Computed values

compound; space group; method; net spin moment [μB per atom]
Na2CoS2; Ibam; PBEsol+SOC; 0.6